First-principles data

reaction CH3NCH(a) → CH3NC(a) + H(a) on δ-Ni2Si(100), Ni termination, b < a < c axis convention
functional: optB88-vdW//rev-vdW-DF2
remark: the same calculation in rev-vdW-DF2 missed its lab check
barrier height from the adsorbed reactant to the transition state: 1.13 eV

NiAl (Pm-3m), free-standing 3.04 nm thick (110) film, 15 atomic layers, with 8.6 F atoms/nm² adsorbed in an ordered layer on the top face
functional: RPBE on rescaled r2SCAN geometries
remark: this method missed its lab check on elements' work functions
electron work function W, mean of the top and bottom sides: 4.88 eV

PbTiO3 crystallized in a perovskite lattice, (001)-oriented film under 0% biaxial strain, Amm2 phase, pseudocubic axes with a ≤ b
functional: PBEsol
remark: not checked against measurements
mean Ti polar displacement ⟨u_a⟩: 0.182 Å
b component of the average Ti polar displacement: 0.182 Å
average polar displacement of Ti along c: 0.000 Å

α-cristobalite SiO2 (101) with silanol number α_OH = 4.9 nm⁻² (single silanols), C atom (in a molecule with no bond to the surface; bonded to 3 H and C) of intact adsorbed MeCHO, θ = 0.61 nm⁻²
functional: r2SCAN ΔSCF on r2SCAN+rVV10 geometries
remark: its lab check passed, but had no case like this; at best metastable, as a reacted form is lower
C 1s binding energy (referenced to the vacuum level of the adsorbate-free surface, calibrated to one measured line): 291.45 eV

the aqueous cleavage of the Si-Ge bond of Si(GeH3)F2-GeH3 (a cluster model of SiGe) by HF, 3 further explicit waters, etchant at 1 mol/L, associative path
functional: r2SCAN-D4/SMD//B3LYP-D4
remark: this method missed its lab check; ωB97M-V's barriers for Ge and SiGe are far above those from measured etch rates
ΔG‡(25 °C, largest rise from reactants or any earlier minimum): 56.3 kJ/mol
log10 of the per-bond transition state theory rate in s⁻¹ at 25 °C in 1 M etchant: 2.9

the gas-phase addition Nb((CH3)3CN)(N(CH3)2)3 + SiH4 → NbH(SiH3NC(CH3)3)(N(CH3)2)3
functional: transition-state theory with Eckart tunneling on ωB97M-V//ωB97X-D3(BJ)
remark: not checked against measurements; may be far slower at low pressure
log₁₀ reaction probability per collision (100 °C, high-pressure limit): -13.9
log₁₀ reaction probability per collision (200 °C, high-pressure limit): -12.0
log₁₀ reaction probability per collision (300 °C, high-pressure limit): -10.8
log₁₀ reaction probability per collision (400 °C, high-pressure limit): -9.9

gaseous MoO(OEt)⁺, triplet, cation of: ethoxooxomolybdenum
functional: ωB97X-D3(BJ)
ZPE: 2.004 eV

gas-phase dissociative electron attachment e⁻ + AlCl(OEt) → Al(OEt) + Cl⁻
functional: r2SCAN-D4//ωB97X-D3(BJ)
remark: not checked against measurements
thermodynamic threshold (T = 0 K): -0.29 eV